DFT results

Calculations on tetragonal Sc3Mn2Zn (P4/mmm) with AM05 yield a density of states within about 0.2 eV of the Fermi energy of 1.234 states/eV per atom, a spin polarisation of the electronic states near the Fermi level of -65.19 % and a largest single-site spin moment (m_max) of 2.026 μ_B.